## CuAu₃In₈ (space group P422)
PET-MAD-S 1.6 (machine-learned potential) results
highest Γ-point phonon frequency of the simulation cell: 153.5 1/cm
energy relative to the composition-weighted average of AuIn₂ and CuIn₂ in their I4/mcm forms: 0.449 meV/atom

## ordered CdSe₀.₂₅S₀.₇₅ (space group P4̄3m)
PBEsol results
highest Γ-point phonon frequency of the simulation cell: 276.2 1/cm
energy relative to the composition-weighted average of CdS and CdSe in their F4̄3m forms: 4.479 meV/atom

## NbPtCu₂Ni₂ (space group Imm2)
SevenNet-0 (machine-learned potential) results
highest Γ-point phonon frequency of the simulation cell: 361.0 1/cm
energy relative to the composition-weighted average of NbPtCu₄ and NbPtNi₄ in their F4̄3m forms: -29.27 meV/atom

## Zr2Fe8Si3Ge (space group Amm2)
r2SCAN results
remark: doubtful
highest Γ-point phonon frequency of the simulation cell: 436.1 1/cm
energy relative to the composition-weighted average of ZrFe₄Si₂ and ZrFe₄Ge₂ in their P42/mnm forms: 0.665 meV/atom

## Y4BiTe3 (space group Cmmm)
PET-MAD-S 1.6 (machine-learned potential) results
highest Γ-point phonon frequency of the simulation cell: 160.5 1/cm

## Cs₂TaBrCl₃I₂ (space group Fmm2)
MACE-MPA-0 (machine-learned potential) results
highest Γ-point phonon frequency of the simulation cell: 281.6 1/cm
energy relative to the composition-weighted average of Cs₂TaCl₄I₂ and Cs₂TaBr₄I₂ in their I4/mmm forms: -2.643 meV/atom

## MgCuSTe (space group Cc)
SevenNet-0 (machine-learned potential) results
remark: doubtful: it relaxed to a cell whose proportions differ from the given one's by over 8%
highest Γ-point phonon frequency of the simulation cell: 325.6 1/cm
energy relative to the composition-weighted average of Cu₂STe and Mg₂STe in their I4̄2d forms: 55.95 meV/atom

## LaPtAu₃ (space group Imm2)
PET-MAD-S 1.6 (machine-learned potential) results
highest Γ-point phonon frequency of the simulation cell: 178.8 1/cm

## ordered CdTe₀.₂₅Se₀.₇₅ (space group P4̄3m)
SevenNet-0 (machine-learned potential) results
highest Γ-point phonon frequency of the simulation cell: 160.3 1/cm
energy relative to the composition-weighted average of CdSe and CdTe in their F4̄3m forms: 7.321 meV/atom

## Pb3SeSTe (space group C2/c)
PET-OMAD-S (machine-learned potential) results
highest Γ-point phonon frequency of the simulation cell: 170.4 1/cm
energy relative to the composition-weighted average of Pb₃S₂Te and Pb₃Se₂Te in their Immm forms: 1.794 meV/atom

## Pt₃Te₂Se (space group R32)
PET-MAD-S 1.6 (machine-learned potential) results
highest Γ-point phonon frequency of the simulation cell: 167.4 1/cm

## Y₇ScO₁₂ (space group Pm)
MACE-MPA-0 (machine-learned potential) results
highest Γ-point phonon frequency of the simulation cell: 592.1 1/cm

## LaBi3In4O12 (space group Pm)
SevenNet-0 (machine-learned potential) results
highest Γ-point phonon frequency of the simulation cell: 529.3 1/cm
energy relative to the composition-weighted average of LaInO₃ and BiInO₃ in their Pnma forms: 5.898 meV/atom

## Bi3Sb5O4S8 (space group Imm2)
MACE-MPA-0+D3(BJ) (machine-learned potential) results
highest Γ-point phonon frequency of the simulation cell: 491.0 1/cm
energy relative to the composition-weighted average of Bi₂OS₂ and Sb₂OS₂ in their P4/nmm forms: -11.78 meV/atom

## BaAg₂GeSe₂S₂ (space group Fmm2)
SevenNet-l3i5 (machine-learned potential) results
highest Γ-point phonon frequency of the simulation cell: 343.1 1/cm

## Mg₄Cd₂Y₃Ag₃ (space group Imm2)
SevenNet-0 (machine-learned potential) results
highest Γ-point phonon frequency of the simulation cell: 226.2 1/cm
energy relative to the composition-weighted average of Mg₂YAg and Cd₂YAg in their F4̄3m forms: 2.705 meV/atom

## Sc6Fe3Zn3BC2 (space group C2/m)
SevenNet-l3i5 (machine-learned potential) results
highest Γ-point phonon frequency of the simulation cell: 839.9 1/cm
energy relative to the composition-weighted average of Sc₂FeZnC and Sc₂FeZnB in their P4/mmm forms: -8.760 meV/atom

## Tl₄CdHgSi₂Te₈ (space group P4̄2m)
PET-OMat-S (machine-learned potential) results
highest Γ-point phonon frequency of the simulation cell: 333.7 1/cm
energy relative to the composition-weighted average of Tl₂HgSiTe₄ and Tl₂CdSiTe₄ in their I4̄2m forms: -0.046 meV/atom

## Ba2CuAgF12 (space group C2/m)
SevenNet-l3i5 (machine-learned potential) results
remark: doubtful
highest Γ-point phonon frequency of the simulation cell: 490.8 1/cm
energy relative to the composition-weighted average of BaAgF₆ and BaCuF₆ in their C2/m forms: 3.624 meV/atom

## ScAlV₂O₈ (space group I4̄m2)
PET-OMAD-S (machine-learned potential) results
highest Γ-point phonon frequency of the simulation cell: 974.4 1/cm

## Ni3PtTiSi3 (space group Cmm2)
PET-OMat-S (machine-learned potential) results
highest Γ-point phonon frequency of the simulation cell: 358.5 1/cm

## Ta₂NiRh₃ (space group C2)
MACE-MPA-0 (machine-learned potential) results
highest Γ-point phonon frequency of the simulation cell: 187.8 1/cm

## Ti₄Ag₃Au₃ (space group Cmmm)
MACE-MPA-0 (machine-learned potential) results
highest Γ-point phonon frequency of the simulation cell: 219.9 1/cm

## Y₄Zn₂SnSiN₈ (space group Cm)
PET-OMat-S+D3(BJ) (machine-learned potential) results
highest Γ-point phonon frequency of the simulation cell: 727.7 1/cm

## Ca₂Mg₁₀AlIn₂Ga (space group C2)
PBEsol results
highest Γ-point phonon frequency of the simulation cell: 281.5 1/cm

## Cu₃InTiSe₄ (space group P4̄3m)
MACE-MPA-0 (machine-learned potential) results
highest Γ-point phonon frequency of the simulation cell: 296.4 1/cm

## Ru₆Co₆CuNi₃ (space group Fmm2)
r2SCAN results
remark: doubtful
highest Γ-point phonon frequency of the simulation cell: 280.5 1/cm
energy relative to the composition-weighted average of Ru₃Co₃Cu₂ and Ru₃Co₃Ni₂ in their Pmm2 forms: -0.248 meV/atom

## zinc-blende cadmium(II) telluride (space group F4̄3m)
SevenNet-0 (machine-learned potential) results
highest Γ-point phonon frequency of the simulation cell: 132.2 1/cm

## TiV₃N₂ (space group Imma)
GFN1-xTB (tight binding) results
highest Γ-point phonon frequency of the simulation cell: 534.4 1/cm

## MgCd₂Ga (space group Cmcm)
PET-OMat-S (machine-learned potential) results
highest Γ-point phonon frequency of the simulation cell: 178.0 1/cm

## Pb₄HgSe₅ (space group C2/m)
MACE-MPA-0 (machine-learned potential) results
highest Γ-point phonon frequency of the simulation cell: 137.8 1/cm

## Sc₄CSe₂S (space group I4̄m2)
PET-OMat-S (machine-learned potential) results
highest Γ-point phonon frequency of the simulation cell: 537.7 1/cm